DFT results

* AlGa$_{2}$InSe$_{4}$ [No. 156], +2% (0001) biaxial strain: PBE+D3(BJ) strain normal to the (0001) plane -1.234 %
* SiC [No. 186], +1% (0001) biaxial strain: GGA-PBEsol strain normal to the (0001) plane -0.205 %
* ordered Sn$_{0.1}$Si$_{0.4}$Ge$_{0.5}$ [No. 160], -2% (0001) biaxial strain: GGA-PBE strain normal to the (0001) plane 0.911 %
* TiHfSi$_{2}$C$_{4}$ [No. 156], -3% (0001) biaxial strain: GGA-PBE strain normal to the (0001) plane 1.569 %